single Cu adatom on the W_0.75Mo_0.25 top layer of W(110) | r2SCAN+rVV10 (remark: the added element's arrangement is assumed) | shortest distance to an W atom at the most stable adsorption site 2.51 Å | vertical distance above the outermost atom of the clean surface, at the minimum-energy site 1.87 Å | Bader charge q in the most favorable site -0.26 e | adatom local spin magnetic moment, magnitude, by Hirshfeld analysis at the energetically most favorable site 0.00 Bohr magnetons